First-principles data

| compound | space group | case | functional | remark | result |
|---|---|---|---|---|---|
| InGa3As3Sb | Amm2, No. 38 | strained +4.5% in shear between [010] and [100] | GGA-PBEsol | - | mean nearest-neighbor separation 2.502 Å; shortest center-to-vertex distance in the Ga coordination polyhedron 2.461 Å; maximum distance from Ga to its first-shell neighbors 2.640 Å |
| ordered In0.6Sc0.4N | R-3m, No. 166 | lattice parameters set to Lu3Sc2N5 values | GGA-PBE | - | mean nearest-neighbor separation 2.315 Å; mean distance between the indium site and the 6 closest atoms 2.364 Å |
| WSeO6 | P4mm, No. 99 | lattice parameters set to WMoO6 values | GGA-PBEsol | doubtful | mean nearest-neighbor separation 1.784 Å |
| SrMg2Bi2 | P-3m1, No. 164 | lattice parameters set to CaMg2Bi2 values | GGA-PBEsol | - | mean nearest-neighbor separation 2.976 Å; mean distance between the strontium site and the 6 closest atoms 3.311 Å |
| SiC | Pmm2, No. 25 | +2.4% equibiaxial strain in (010), other strain components zero | r²SCAN | - | mean nearest-neighbor separation 1.845 Å; shortest center-to-vertex distance in the C coordination polyhedron 1.611 Å; maximum distance from C to its first-shell neighbors 1.921 Å |
| fluorite-type CoSi2 | Fm-3m, No. 225 | -2.25% equibiaxial strain in (111), other strain components zero | GGA-PBEsol | - | mean nearest-neighbor separation 2.261 Å; shortest center-to-vertex distance in the Co coordination polyhedron 2.261 Å; maximum distance from Co to its first-shell neighbors 2.281 Å |
| α-MnS | Fm-3m, No. 225 | lattice parameters set to MnSe values | GGA-PBEsol | - | mean nearest-neighbor separation 2.617 Å; mean distance between the sulfur site and the 6 closest atoms 2.617 Å |
| ordered WGe0.25Si1.75 | Pm, No. 6 | strained +1.8% in shear between [100] and [010] | GGA-PBE | - | mean nearest-neighbor separation 2.607 Å; shortest center-to-vertex distance in the W coordination polyhedron 2.590 Å; maximum distance from W to its first-shell neighbors 2.709 Å |
| orthorhombic NiGe | Pnma | +1.5% shear strain between [100] and [010] | GGA-PBE | - | mean nearest-neighbor separation 2.355 Å; shortest center-to-vertex distance in the Ge coordination polyhedron 2.355 Å; maximum distance from Ge to its first-shell neighbors 2.524 Å |
| InSb3Se3Te3 | - | two-dimensional structure | GGA-PBEsol | - | mean nearest-neighbor separation 2.827 Å; thickness between the outermost atoms 7.237 Å; lattice parameter a 4.113 Å; b lattice parameter 7.062 Å; mean distance between the indium site and the 6 closest atoms 2.928 Å |
| Sn3S2Se | P-3m1 | on the lattice of Pb3S2Se | GGA-PBEsol | - | mean nearest-neighbor separation 2.967 Å; mean distance between the tin site and the 6 closest atoms 2.980 Å |
| LaYPt4Ga4 | P4mm, No. 99 | +2% equibiaxial strain in (001), other strain components zero | GGA-PBEsol | - | mean nearest-neighbor separation 2.658 Å; shortest center-to-vertex distance in the Ga coordination polyhedron 2.445 Å; maximum distance from Ga to its first-shell neighbors 2.582 Å |